Computed values

According to optB88-vdW//rev-vdW-DF2, the reaction RuO(EtCp)* → Ru(EtCp)* + O* on Ru(10-15) precovered with 11.8 O per nm² (1.35 nm² cell) (remark: the same calculation in rev-vdW-DF2 missed its lab check on clean surfaces' barriers; the layer rearranges into a higher form than its reference, and a lower one may exist; the search may have missed a lower arrangement of the layer; it binds differently on the clean surface) has a ΔΔE_TS (covered − clean, each vs. gas phase) of 3.20 eV. According to RPBE//rev-vdW-DF2, the surface reaction Si3H8_ad → SiH3SiH2SiH2_ad + H_ad on Si-terminated WSi2(112) (tetragonal phase) in the presence of 6.4 coadsorbed Br per nm² (1.24 nm² cell) (remark: the layer has a lower arrangement that the search missed; the surface itself rearranges; the layer rearranges into a higher form than its reference, and a lower one may exist; the saddle is mainly another motion than the bond's breaking; it binds differently on the clean surface) has a ΔΔE_TS (covered − clean, each vs. gas phase) of 1.62 eV.